Q: What does RPBE give for the (010) face of Sr₇In in Pnma, No. 62?
A: The ΔE_N (RPBE) is -1.25 eV.